Computed values

AM05 predicts that a neutral C interstitial in Pt3Cd in Pm-3m (32-atom cell, Pt-rich) (remark: doubtful: it includes the strain energy of another functional's geometry) has an E_form of 0.36 eV. LDA gives a neutral Sn-on-Ge antisite (site 4 of 4) in SnGe4STe4 in Cm (30-atom cell, from the pure elements) (remark: doubtful: it includes the strain energy of another functional's geometry) an E_form of -0.53 eV. SevenNet-l3i5 (machine-learned potential) gives a neutral Ge-on-Te antisite defect in Ge4SSe2Te in Pm (relative to the pure elements, supercell of 32 atoms) (remark: doubtful: it includes the strain energy of another functional's geometry) an E_form of 1.03 eV. PBEsol predicts that a neutral vacant Si site (site 3 of 4) in C4GeSi4Sn in P3m1 (relative to the pure elements, supercell of 30 atoms) has an E_form of 4.22 eV. RPBE+D3 predicts that a neutral vacant P site (site 1 of 3) in AlAs3Ga5P3 in Pm (relative to the pure elements, supercell of 24 atoms) (remark: doubtful: it includes the strain energy of another functional's geometry) has an E_form of 3.47 eV. LDA gives a neutral vacant Al site in AlGaO3 in R32 (relative to the pure elements, supercell of 40 atoms) (remark: doubtful: it includes the strain energy of another functional's geometry) an E_form of 12.84 eV. SevenNet-l3i5 (machine-learned potential) gives the neutral In self-interstitial in InN3Y2 in I4/mmm (relative to the pure elements, supercell of 30 atoms) an E_form of 5.17 eV. PET-OMat-S (machine-learned potential) gives a neutral vacant Si site (10-fold site) in CoIrSi4 in R-3m (relative to the pure elements, supercell of 24 atoms) an E_form of 1.99 eV. r2SCAN predicts that a neutral Ni-on-Si antisite in CoNiSi4 in P4/mmm (24-atom cell, from the pure elements) (remark: doubtful: it includes the strain energy of another functional's geometry) has an E_form of 1.16 eV. PET-MAD-S 1.6 (machine-learned potential) predicts that a neutral S-on-Se antisite in Janus PtSSe in P3m1 (27-atom cell, from the pure elements) (remark: doubtful: it includes the strain energy of another functional's geometry) has an E_form of -0.13 eV. LDA gives a neutral Sb-on-Ag antisite (3-fold site) in Ag5HgSbO6 in P-31c (26-atom cell, from the pure elements) (remark: doubtful: it includes the strain energy of another functional's geometry) an E_form of -0.67 eV. LDA gives a neutral vacant Hg site (site 2 of 4) in HgSSeZn in R3m (relative to the pure elements, supercell of 48 atoms) (remark: doubtful: it includes the strain energy of another functional's geometry) an E_form of 2.26 eV. AM05 predicts that the neutral Ga self-interstitial in GaIn3Pt2 in P-4m2 (relative to the pure elements, supercell of 24 atoms) (remark: doubtful: it includes the strain energy of another functional's geometry) has an E_form of 0.59 eV. PET-OMat-S (machine-learned potential) gives a neutral Al-on-Ga antisite defect in Al2GaN3 in P3m1 (in-plane biaxial strain of +2%, (0001) orientation (pseudocubic {111}), 24-atom simulation cell, elemental phases as reference) an E_form of -1.81 eV. LDA predicts that a neutral vacant Al site (site 4 of 5) in Al5InN6 in Cm (relative to the pure elements, supercell of 36 atoms) (remark: doubtful: it includes the strain energy of another functional's geometry) has an E_form of 9.56 eV. PBEsol gives a neutral P vacancy (next to 4 In) in In3AlP4 in Pmm2 (32-atom cell, from the pure elements) (remark: doubtful: it includes the strain energy of another functional's geometry) an E_form of 2.64 eV. LDA predicts that a neutral Si-on-Mg antisite defect (site 2 of 2) in Mg2O6SiSn in R3 (relative to the pure elements, supercell of 40 atoms) (remark: doubtful: it includes the strain energy of another functional's geometry) has an E_form of 4.93 eV. optB86b-vdW predicts that the neutral H interstitial in HfSe4Zr in P-3m1 (relative to the pure elements, supercell of 24 atoms) (remark: doubtful: it includes the strain energy of another functional's geometry) has an E_form of 0.96 eV. PBE+D3(BJ) predicts that a neutral vacant Ga site in GaInS2 in P-6m2 (relative to the pure elements, supercell of 32 atoms) has an E_form of 3.14 eV. vdW-DF-cx predicts that a neutral vacant S site in CaO4S in Pmn21 (relative to the pure elements, supercell of 24 atoms) (remark: doubtful: it includes the strain energy of another functional's geometry) has an E_form of 12.35 eV. SevenNet-l3i5 (machine-learned potential) gives a neutral Al vacancy (next to 8 Al and 4 Ta) in TaNbAl6 in P4/mmm (32-atom cell, from the pure elements) an E_form of 1.87 eV. MACE-MPA-0 (machine-learned potential) gives the neutral Li interstitial in zinc-blende SiSn (Si-rich limit, 32-atom supercell) an E_form of -0.17 eV. PBE predicts that a neutral N vacancy (site 3 of 6) in GaAl5N6 in Cm (36-atom cell, from the pure elements) has an E_form of 5.84 eV. rSCAN gives a neutral vacant N site (site 2 of 3) in Hf3N5Zr2 in Immm (relative to the pure elements, supercell of 30 atoms) (remark: doubtful: it includes the strain energy of another functional's geometry) an E_form of 3.67 eV.